Computed values

reaction Al(N(CH3)2)2(Cp)* → Al(N(CH3)2)(Cp)* + N(CH3)2* on Al-terminated Al3Ti(110) by rev-vdW-DF2 → Al-N separation at the saddle point for the dissociating bond 2.97 Å, rigid-slab imaginary frequency at the first-order saddle point, given as a positive number 129 cm^-1, q_ads(TS), net Bader charge -1.47 e, zero-point energy correction to the forward activation energy -0.05 eV
the reaction Al(N(CH3)2)(Me-amd)* → Al(N(CH3)2)* + Me-amd* on Al/Ni-terminated NiAl(110), Me-amd: N,N'-dimethylacetamidinate by rev-vdW-DF2 (remark: the saddle has no imaginary mode on a rigid slab; DFT didn't follow the whole path) → Al-N separation at the saddle point for the dissociating bond 3.24 Å, q_ads(TS), net Bader charge -0.09 e, zero-point energy correction to the forward activation energy -0.01 eV
reaction Al(Me-amd)* → Al* + Me-amd* on Ru(0001), Me-amd: N,N'-dimethylacetamidinate by rev-vdW-DF2 → Al-N separation at the saddle point for the dissociating bond 2.67 Å, rigid-slab imaginary frequency at the first-order saddle point, given as a positive number 137 cm^-1, q_ads(TS), net Bader charge 0.57 e, zero-point energy correction to the forward activation energy 0.00 eV
reaction Al(Me-amd)* → Al* + Me-amd* on Ir(111), Me-amd: N,N'-dimethylacetamidinate by rev-vdW-DF2 → Al-N separation at the saddle point for the dissociating bond 2.64 Å, rigid-slab imaginary frequency at the first-order saddle point, given as a positive number 131 cm^-1, q_ads(TS), net Bader charge 0.95 e, zero-point energy correction to the forward activation energy 0.02 eV
AlF* and N(CH3)2* formation from Al(N(CH3)2)F* on the IrAl(110) surface terminated by aluminum and iridium by rev-vdW-DF2 → Al-N separation at the saddle point for the dissociating bond 2.54 Å, rigid-slab imaginary frequency at the first-order saddle point, given as a positive number 176 cm^-1, q_ads(TS), net Bader charge 0.56 e, zero-point energy correction to the forward activation energy -0.04 eV
reaction Al(iPr-amd)(C2H5)2* → Al(C2H5)2* + iPr-amd* on Al-terminated θ-CuAl2(001), iPr-amd: N,N'-diisopropylacetamidinate by rev-vdW-DF2 (remark: the saddle has no imaginary mode on a rigid slab; DFT didn't follow the whole path) → Al-N separation at the saddle point for the dissociating bond 2.03 Å, q_ads(TS), net Bader charge -1.81 e, zero-point energy correction to the forward activation energy 0.00 eV
the reaction Al(N(CH3)2)(CH3)* → Al(CH3)* + N(CH3)2* on Al-terminated γ-TiAl(110) by rev-vdW-DF2 → Al-N separation at the saddle point for the dissociating bond 3.37 Å, rigid-slab imaginary frequency at the first-order saddle point, given as a positive number 63 cm^-1, q_ads(TS), net Bader charge -0.87 e, zero-point energy correction to the forward activation energy -0.04 eV
dissociation step AlH(N(CH3)2)(ad) → AlH(ad) + N(CH3)2(ad) on the Al-terminated RuAl(100) slab by rev-vdW-DF2 → Al-N separation at the saddle point for the dissociating bond 3.72 Å, rigid-slab imaginary frequency at the first-order saddle point, given as a positive number 90 cm^-1, q_ads(TS), net Bader charge -1.33 e, zero-point energy correction to the forward activation energy -0.08 eV
reaction Al(Me-amd)* → Al* + Me-amd* on Al/Co-terminated CoAl(110), Me-amd: N,N'-dimethylacetamidinate by rev-vdW-DF2 (remark: a much lower path may exist; DFT didn't follow the whole path) → Al-N separation at the saddle point for the dissociating bond 1.98 Å, rigid-slab imaginary frequency at the first-order saddle point, given as a positive number 31 cm^-1, q_ads(TS), net Bader charge 0.39 e, zero-point energy correction to the forward activation energy 0.00 eV
surface reaction Al(N(CH3)3)_ad → Al_ad + N(CH3)3_ad on the (0001) facet of Co by rev-vdW-DF2 → Al-N separation at the saddle point for the dissociating bond 3.48 Å, rigid-slab imaginary frequency at the first-order saddle point, given as a positive number 48 cm^-1, q_ads(TS), net Bader charge 0.88 e, zero-point energy correction to the forward activation energy -0.08 eV
Al(N(CH3)2)2I* decomposition to Al(N(CH3)2)I* and N(CH3)2* on the Al-terminated (110) surface of Al3Ta by rev-vdW-DF2 → Al-N separation at the saddle point for the dissociating bond 2.91 Å, rigid-slab imaginary frequency at the first-order saddle point, given as a positive number 174 cm^-1, q_ads(TS), net Bader charge -1.19 e, zero-point energy correction to the forward activation energy -0.05 eV
reaction Al(N(CH3)2)(CH3)2* → Al(CH3)2* + N(CH3)2* on Mo(321) by rev-vdW-DF2 → Al-N separation at the saddle point for the dissociating bond 2.56 Å, rigid-slab imaginary frequency at the first-order saddle point, given as a positive number 138 cm^-1, q_ads(TS), net Bader charge -0.29 e, zero-point energy correction to the forward activation energy -0.02 eV
the reaction Al(N(CH3)2)3I* → Al(N(CH3)2)2I* + N(CH3)2* on Al/Sc-terminated Al3Sc(111) by rev-vdW-DF2 → Al-N separation at the saddle point for the dissociating bond 2.59 Å, rigid-slab imaginary frequency at the first-order saddle point, given as a positive number 132 cm^-1, q_ads(TS), net Bader charge -1.29 e, zero-point energy correction to the forward activation energy -0.09 eV
reaction Al(N(CH3)3)* → Al* + N(CH3)3* on Rh(111) precovered with 9.9 AlCl per nm², slab area 1.01 × 10⁻¹⁴ cm² per cell by rev-vdW-DF2 (remark: the saddle has no imaginary mode on a rigid slab; the surface itself rearranges; the layer rearranges into a higher form than its reference, and a lower one may exist) → Al-N separation at the saddle point for the dissociating bond 3.09 Å, q_ads(TS), net Bader charge 1.99 e
Al(N(CH3)2)* + H* → Al* + HN(CH3)2* on Al/Rh-terminated RhAl(110) by rev-vdW-DF2 (remark: the saddle is only one stage's, and another may be higher; DFT didn't follow the whole path) → Al-N separation at the saddle point for the dissociating bond 1.95 Å, N-H separation at the saddle point for the nascent bond 1.48 Å, rigid-slab imaginary frequency at the first-order saddle point, given as a positive number 1327 cm^-1, q_ads(TS), net Bader charge 0.97 e, zero-point energy correction to the forward activation energy -0.02 eV
surface reaction Al(N(CH3)3)_ad → Al_ad + N(CH3)3_ad on the (110) facet of W by rev-vdW-DF2 (remark: the barrier may be too low, as DFT didn't follow the whole path) → Al-N separation at the saddle point for the dissociating bond 3.17 Å, rigid-slab imaginary frequency at the first-order saddle point, given as a positive number 59 cm^-1, q_ads(TS), net Bader charge 0.70 e, zero-point energy correction to the forward activation energy -0.08 eV